{"compound": "Mo + Ir system (two neutral atoms in free space)", "system": "lowest state found, V(r)/(Z_1Z_2e²/4πε_0r)", "method": "scalar-relativistic r2SCAN", "remark": "not checked against measurements; lacks spin-orbit coupling, which matters here", "screening function at an interatomic distance of 1.8 Å": -5.05e-05, "screening function at an interatomic distance of 2 Å": -0.000142}
{"compound": "gaseous Te(OH)(OMe)", "system": "name: hydroxo(methoxo)tellurium", "method": "ωB97X-D3(BJ)", "Te Hirshfeld charge [e]": 0.32, "net Hirshfeld charge of the hydroxide ligand [e]": -0.15, "methoxo ligand charge (Hirshfeld) [e]": -0.17}
{"compound": "K + Y system (two neutral atoms in free space)", "system": "spin treatment: unrestricted, state: lowest found", "method": "scalar-relativistic r2SCAN", "remark": "spin-contaminated, so the true ground state's may differ", "Nα − Nβ at R = 1.2 Å": 0.00, "Nα − Nβ at R = 1.3 Å": 0.00}
{"compound": "low-density non-crystalline InGaZnO4 (mass density 5.24 g/cm³)", "system": "Zn atom (bonded to 4 O; 3.43 Å from the defect) at an O vacancy holding two H (charge 0; as two H on metals; the missing O was bonded to 2 Ga and 1 Zn; nearest metals Ga at 1.7 Å, Ga at 1.9 Å, Zn at 3.4 Å, In at 3.9 Å and Ga at 4.1 Å)", "method": "DFT-r2SCAN", "remark": "not checked against measurements; a learned potential made the glass; with the core hole its sign may differ", "Zn 1s XPS binding energy shift (initial-state approximation) referenced to the mean of all Zn sites in the defect-free film [eV]": 0.04, "change in the atom's initial-state Zn 1s binding energy on introducing the defect [eV]": 0.12}
{"compound": "Be + Fe system (two neutral atoms in free space)", "system": "lowest-lying state found, measured from the free-atom dissociation limit", "method": "scalar-relativistic Hartree-Fock", "remark": "not checked against measurements", "E_int at R = 1.4 Å [eV]": 5.974, "E_int at R = 1.5 Å [eV]": 4.548, "E_int at R = 1.6 Å [eV]": 3.567, "E_int at R = 1.8 Å [eV]": 2.191, "E_int at R = 2 Å [eV]": 1.171}
{"compound": "C diffusion along the symmetrical [1-10] tilt boundary (Σ = 3, (112) boundary plane) in body-centred cubic W", "method": "DFT-r2SCAN", "remark": "this method missed its lab check", "Q = E_f + Em along [1-10] (E_f = 0 if no defect must form) [eV]": 2.50, "Q = E_f + Em along [11-1] (E_f = 0 if no defect must form) [eV]": 2.72, "activation energy in the easiest direction minus the bulk value [eV]": 0.89, "activation enthalpy of s·δ·Dgb relative to volume diffusion, lowest-energy direction [eV]": -0.80}
{"compound": "Cl at the Σ3 (110) twist grain boundary in bcc Mo", "system": "one solute atom per 0.84 nm²", "method": "RPBE", "remark": "the same calculation in r2SCAN missed its lab check", "segregation energy at the most stable site, relative to a substitutional site in bulk Mo (negative = favorable segregation) [eV]": -0.53}
{"compound": "wurtzite AlN co-doped with Mg (16.7% of cation sites) and Zr (16.7% of cation sites)", "system": "(0001) film, +1% biaxial strain, one Al32Mg8Zr8N48 SQS", "method": "DFT-r2SCAN", "remark": "not checked against measurements", "static relative permittivity εr normal to c at constant strain": 9.60, "ε33^S (static)": 13.42}
{"compound": "BN", "space_group": "F-43m", "system": "four-layer hexagonal inclusion on (111), both interfaces combined", "method": "LDA on r2SCAN geometries", "electron potential-energy step across the fault, towards the cation face [eV]": 0.155}
{"compound": "WC", "space_group": "P-6m2", "system": "silicon atoms randomly occupying tungsten lattice sites, c = 11.8/100 per lattice site, or 24% relative to W sites only, static ions, directional average", "method": "LDA + Kubo-Greenwood on PBEsol geometries", "remark": "not checked against measurements; the true value may be far higher, owing to localization; some light atoms bonded to each other", "residual electrical resistivity [μΩ-cm]": 398, "residual electrical resistivity normalized by defect concentration [μΩ cm per % of sites]": 34}
{"compound": "perovskite (CaTiO3)_8 containing 1 substitutional Si at Ti positions", "system": "fully relaxed, space group P-1, pseudocubic a ≤ b ≤ c, single-domain response at constant strain, 0 K", "method": "r2SCAN+rVV10 with PBEsol's Born charges and ε∞", "remark": "this method missed its lab check; r2SCAN+rVV10 overestimates undoped CaTiO3's permittivity", "secant permittivity along c between ±1 MV/cm": 129, "ΔPc at 1 MV/cm [μC/cm2]": 11.32, "Wst (1 MV/cm, E ∥ c) [J/cm³]": 4.74}
{"compound": "Ga single atom on defective free-standing 1H-TaS2 monolayer with one missing Ta atom", "system": "at its final position after adsorption", "method": "rev-vdW-DF2", "remark": "the same calculation in r2SCAN+rVV10 missed its lab check", "normal distance to the central plane of the 2D layer [Å]": 2.78}
{"compound": "amorphous SiO2 with 4.1 OH per nm²", "system": "band of the Si-O stretch of OH bonded to Si (mixed with the motion of the slab's own bonds; 2 modes per cell) at the reacting site after the step O-H* + O-SiMe2(NMe2)* → (O)2SiMe2* + HNMe2 (earlier: SiMe2(NMe2)2 binds at O-H and loses NMe2 as HNMe2), 1.5 nm² cell", "method": "rev-vdW-DF2", "remark": "one small patch, and a learned potential made the glass; the product may have lower forms", "avg. bond length (stretching bonds) [Å]": 1.624}
{"compound": "gaseous Mo(NtBu)(NH2)⁺", "system": "triplet, cation of: amido(tert-butylimido)molybdenum", "method": "PBE0-D3(BJ)//ωB97X-D3(BJ)", "remark": "the singlet is spin-contaminated, so the true gap is probably about twice this", "relative electronic energy of the singlet (triplet = 0) [eV]": 0.39}
{"compound": "zincblende Si0.5Ge0.5", "space_group": "F-43m", "system": "Cu dopant on a Si site (CuSi), ordered phase of the alloy, minimum-energy defect configuration at each q", "method": "DFT-HSE06", "remark": "the spin is unsure; not checked against measurements", "hydrostatic strain-induced shift in formation energy for charge state q = 0 at ΔV/V = -1.5% [meV]": -16, "hydrostatic strain-induced shift in formation energy for charge state q = 0 at ΔV/V = +1.5% [meV]": -2, "ΔEf at -2% biaxial strain in the (001) plane, lowest-energy defect orientation, q = 0 [meV]": -310, "ΔEf at +2% biaxial strain in the (001) plane, lowest-energy defect orientation, q = 0 [meV]": -199}
{"compound": "bare CoSi2(111), ending in a Si-Co-Si trilayer", "system": "surface Co atom (bonded to 6 Si, and to C of the adsorbate; 0.1 Å below the adsorbate-free surface's top heavy atom) beside intact adsorbed CoCp(CO)2, coverage 0.91 per nm²", "method": "PBEsol ΔSCF on r2SCAN+rVV10 geometries", "remark": "its lab check passed, but had no case like this; partly dissociated, with a bond stretched by over 18%", "ΔBE(Co 2p3/2) vs. the substrate peak [eV]": 0.28}